{"formula": "Rh4CoPtAl6", "sg": "P4/mmm, tetragonal", "xc": "LDA", "remark": "doubtful: it includes the strain energy of another functional's geometry", "formation energy [eV per atom]": -1.00}
{"formula": "B6NP4As", "sg": "P3m1, trigonal", "xc": "PET-MAD-S 1.6 (machine-learned potential)", "formation energy [eV per atom]": -0.26}